## KZrTe2 [R3m], (11-20) surface, 6.1 Å film
r²SCAN results
work function: 3.39 eV

## BaAuAl₂Ge(100) [I4mm], 8.9-Å-thick slab
GGA-PBEsol results
work function: 3.56 eV

## MgAu₃Zn₄(010) [C2/m], 7.3-Å-thick slab
GGA-PBEsol results
work function: 4.10 eV

## Sc₂CF₂, neutral vacancy on the C sublattice (V_C) in a sheet, 35-atom simulation cell
GGA-PBEsol results
work function: 3.71 eV

## Hf₂CSe MAX phase(112̄0), 8.5-Å-thick slab
r²SCAN+SOC results
work function: 3.72 eV

## TaPd₂, (001) surface slab, ~12 Å thick
GGA-PBEsol results
work function: 5.20 eV

## ordered Ta₀.₅Nb₀.₅C(100) [P4/nmm], 9.4-Å-thick slab
HSE results
work function: 3.90 eV

## ScZn2Ga2 [I4/mmm], (100) surface, 3.9 Å film
GGA-PBEsol results
work function: 4.20 eV

## Fe₂Ni₃Cu(110) [P4/mmm], 5.3-Å-thick slab
GGA-PBEsol results
work function: 4.89 eV

## Ca₂LaRh(110) [Cmcm], 7.5-Å-thick slab
HSE results
work function: 2.80 eV

## V₃Rh₇, (100) surface slab, ~13 Å slab cut parallel to {110} of the cubic parent structure, with Au occupying the outermost Rh sites
HSE results
work function: 4.26 eV

## TiMn2Al [Fm-3m], (110) surface, 4.2 Å film
LDA results
remark: doubtful
work function: 4.19 eV

## ordered Mg₀.₅Cd₀.₅S₀.₅Se₀.₅(110) [P4/mmm], 13.6-Å-thick slab
GGA-PBEsol results
work function: 4.91 eV

## Pt₄Cu₅(100) [I4/mmm], 3.9-Å-thick slab
r²SCAN results
work function: 4.87 eV

## Ba₅Ca(101̄0) [P6̄2m], 12.8-Å-thick slab
r²SCAN results
remark: doubtful: the cells may differ in a second way, such as a distortion that only some of them made, so their differences needn't come from the stated change
work function: 2.28 eV

## BaAu₂InSn(100) [I4̄m2], 9.3-Å-thick slab
r²SCAN results
work function: 3.79 eV

## TaH₂, (111) surface slab, approximately 10 Å thick, with O on the outermost H sites
HSE12 results
work function: 4.97 eV

## Ti3Sb [I4/mcm], (101) surface, 7.0 Å film
GGA-PBEsol results
work function: 3.64 eV

## TaNbInC(112̄0) [P6̄m2], 7.9-Å-thick slab
SG4 results
work function: 3.67 eV

## Ti3GaC [P4/mbm], (100) surface, 11.6 Å film
GGA-PBEsol results
work function: 2.65 eV

## CaYPd₄Al₂(112̄0) [P6̄m2], 10.8-Å-thick slab
LDA results
work function: 4.08 eV

## Ti₁₀Sn₇(101̄0) [P3̄1m], 14.1-Å-thick slab
HISS results
work function: 4.56 eV

## IrAuSn₄(101) [P4/mmm], 7.5-Å-thick slab
r²SCAN results
work function: 4.33 eV

## ScZrTe(100) [P4/nmm], 12.2-Å-thick slab
GGA-PBEsol results
work function: 3.49 eV